Calculated properties

Crystal	Case	Functional	Remark	Result
Si dangling bond back-bonded to three O atoms near the interface of SiO2 on Si0.75Ge0.25(110) strained to Si	4.3 Å into the amorphous SiO2 from interface 2, total charge 0, reaction: Si-H + HCl → Si-Cl + H2	RPBE + transition-state theory with a kT/h prefactor	one path at one site in one model; the reactants have a lower arrangement; not checked against measurements	log10 of the zero-point-corrected forward rate per second (at 125 °C) 2.8; log10 of the zero-point-corrected forward rate per second (at 400 °C) 7.1
diamond cubic Si	Si–Zn defect pair (Si_i–Zn_Si), net spin moment: 0 μB for charge +2, 1 μB for charge +1	DD-r²SCAN	it has rearranged away from the named sites	transition level above valence band (+2/+1) 0.26 eV; transition level below conduction band (+2/+1) 0.89 eV
the gas-phase oxidative addition Ru(CH3)Cp(CO) + CH4 → RuH(CH3)2Cp(CO)	-	ωB97M-V//ωB97X-D3(BJ)	this method missed its lab check on activation energies; one step's saddle wasn't found in DFT	transition-state enthalpy at 298 K (relative to the separated reactants, singlet path, step 2 of 2) 12.6 kJ/mol
reaction Al(CH3)3* → Al(CH3)2* + CH3* on Ru(10-15) precovered with 2.4 Me-amd per nm²	1.69 nm² cell, Me-amd: N,N'-dimethylacetamidinate	harmonic transition-state theory on optB88-vdW//rev-vdW-DF2	the same calculation in rev-vdW-DF2 missed its lab check on clean surfaces' barriers; the barrier may be far too high, as the path may not begin at the reactant's lowest pose; any barrier to entering the layer is left out; may be too fast, as any rise to the separated fragments isn't counted	log10 of the reaction probability per collision from the gas (300 °C, if the layer doesn't block it) 0.0
cyclo[C(CH2)CHCHCHCH] on the Al-terminated D0₂₃-ZrAl3 (110) facet	-	rev-vdW-DF2	-	shortest bond from adsorbate C to surface Al 2.11 Å; longest C-C bond length within the adsorbate 1.50 Å
reaction Ni(Me-amd)2(g) + 2 HCHO(g) → Ni(s) + 2 C2H2(g) + 4 HCN(g) + 2 CO(g) + 7 H2(g)	Me-amd: N,N'-dimethylacetamidinate	CCSD(T) with measured sublimation enthalpies	-	reaction enthalpy at 298 K 8.94 eV
W(110), with half a layer of O in threefold hollows (2×1)	N atom (in C6H18N3Ti; bonded to 2 C and Ti, and to W of the surface) of the adsorbed product of the step Ti(NMe2)4 → Ti(NMe2)3* + NMe2*, coverage 0.88 per nm²	r²SCAN+rVV10	the product may have lower forms	bond length N-C 1.47 Å; bond length N-Ti 2.09 Å; bond length N-W (to the surface) 2.34 Å; height above the adsorbate-free surface's top heavy atom 1.3 Å
amorphous Si28B24N54C8H10 cell representing SiBCN with 8 at.% H	reaction Si-N + CH3OH → Si-OCH3 + H-N of one molecule with one Si-N bond, in the product state for one representative 1.75 Å Si–N bond, attacked Si initially coordinated by 4 N, leaving N by 3 Si at 99° and 125° to that bond	r²SCAN+rVV10	the glass is a bond-switching model; other bonds change too; the attacked bond doesn't fully break	Bader charge of the attacked Si 3.10 e; Bader charge of the leaving N -1.95 e; Bader charge of the molecule's O -1.39 e; Bader charge of the transferred H 0.35 e